## amorphous Hf2Si2O5N2, reaction Hf-N + NH3 → Hf-NH2 + H-N of one molecule with one Hf-N bond, at one 2 Å bond picked as typical, with the attacked Hf bonded to 5 O and 1 N, and the leaving N to 2 Si and 1 Hf at angles of 100° and 139° to the bond
PBE0-D3(BJ) on r2SCAN+rVV10 geometries results
remark: the same calculation in r2SCAN+rVV10 missed its lab check on reaction energies; a learned potential made the glass; other bonds change too; the search is unsure in glasses with a metal; the attacked bond doesn't fully break
reaction energy (from the free gas and the empty glass, negative if favourable): 0.22 eV

## clean (110) facet of W, reaction Mo(NtBu)2(NMe2)2 → Mo(NtBu)2(NMe2)* + NMe2* (Mo(NtBu)2(NMe2)2 = bis(tert-butylimido)bis(dimethylamido)molybdenum) at a full inhibitor layer of trimethoxy(propyl)silane (bound by Si(nPr)(OMe)3 → SiC5H13O2* + CH2O* + ½ H2; 2.0 per nm²), 1.48 nm² cell
r2SCAN+rVV10 results
remark: not checked against measurements; a product has no bond to the surface, and might desorb; the inhibitors move aside, over an unknown barrier
reaction energy (from the separated reactants to the adsorbed products): 0.78 eV

## hydroxylated (-111) surface of monoclinic HfO2, bearing 2.3 terminal and 2.3 bridging OH groups per square nanometre, reaction O-Hf(NMe2)3* → O-HfH(NMe2)2* + MeN=CH2 (β-hydride elimination; following O-H* + Hf(NMe2)4 → O-Hf(NMe2)3* + HNMe2; the grafted Hf is bonded to two O of the surface), 1.31 nm² cell
ωB97M-V//r2SCAN+rVV10 results
remark: not checked against measurements
reaction energy (to the separated products): 2.39 eV
reaction energy (to the separated products, at the best site found): 2.41 eV
reaction energy (to the adsorbed products, before desorption): 1.57 eV
desorption energy of the gaseous product: 0.82 eV

## reaction AlH2(acac)* → AlH(acac)* + H* on Al/Rh-terminated RhAl(110), acac: acetylacetonate
r2SCAN+rVV10//rev-vdW-DF2 results
remark: this method puts whole depositions too far uphill
reaction energy (each species adsorbed separately): -0.01 eV

## the reaction W(CH3)6* → W(CH2)(CH3)5* + H* on Si-terminated tetragonal WSi2(112)
RPBE//rev-vdW-DF2 results
remark: this method puts whole depositions too far uphill
reaction energy (each species adsorbed separately): -0.90 eV

## bond-breaking step that turns adsorbed CH3CHCH2 into adsorbed CH3CHCH plus hydrogen adatom on Co/Si-terminated CoSi(100)
r2SCAN+rVV10//rev-vdW-DF2 results
remark: not checked against measurements; the slab's lower magnetic state isn't used
reaction energy (each species adsorbed separately): 0.06 eV

## amorphous SiOCN with 11 at.% H (Si40O40N18C10H14 model), reaction Si-C + H2 → Si-H + H-C of one molecule with one Si-C bond, at one 1.99 Å bond picked for a low transition state, with the attacked Si bonded to 2 O, 1 N and 1 C, and the leaving C to 4 Si at angles of 101°, 109° and 119° to the bond
rev-vdW-DF2 on r2SCAN+rVV10 geometries results
remark: the same calculation in r2SCAN+rVV10 missed its lab check on reaction energies; the glass is a bond-switching model
reaction energy (from the free gas and the empty glass, negative if favourable): 0.16 eV

## elementary step Mo(CH2CHCHCH2)(CH2CHCCH2)* + * → Mo(CH2CHCHCH2)* + CH2CHCCH2* on Mo(110)
optB88-vdW//rev-vdW-DF2 results
remark: this method puts whole depositions too far uphill
reaction energy (each species adsorbed separately): -0.34 eV

## ligand loss from Al(CH3CH(CH2)CH3)2Cl* to give Al(CH3CH(CH2)CH3)Cl* and CH3CH(CH2)CH3* on aluminum/scandium-terminated Al3Sc(111)
r2SCAN+rVV10//rev-vdW-DF2 results
remark: this method puts whole depositions too far uphill
reaction energy (each species adsorbed separately): -0.10 eV

## Pt(111) with 3.7 Br per nm² on its terrace, etch step *PtBr + *Br → PtBr2(g) (the Pt is an adatom, and takes Br from the terrace), 1.07 nm² cell
rev-vdW-DF2//r2SCAN+rVV10 results
remark: not checked against measurements; its electronic state is in doubt; other bonds change too; the open-shell product is less sure
reaction energy (to the separated products): 2.92 eV
desorption energy of the gaseous product: 3.37 eV
desorption energy of the gaseous product (from its lowest adsorbed form found): 3.43 eV

## transfer of one hydrogen atom from adsorbed MoO2(NH2) to the Mo/N-terminated β-Mo2N(001) surface to leave adsorbed MoO2(NH)
optB88-vdW//rev-vdW-DF2 results
remark: this method puts whole depositions too far uphill
reaction energy (each species adsorbed separately): 0.18 eV

## amorphous TiO2 with 4.1 OH/nm², reaction [C4H11O3P]* + Ru(tmm)(CO)3 → [C4H11O3P]Ru(tmm)(CO)2* + CO (Ru(tmm)(CO)3 = tricarbonyl(trimethylenemethane)ruthenium) at a full inhibitor layer of butylphosphonic acid (bound by BuPO3H2 + OH* → PC4H10O3* + H2O; 3.4 per nm²), 1.46 nm² cell
ωB97M-V//r2SCAN+rVV10 results
remark: not checked against measurements; one patch of a glass that a learned potential made; the separated products may be too high
reaction energy (from the separated reactants to the separated products): 0.56 eV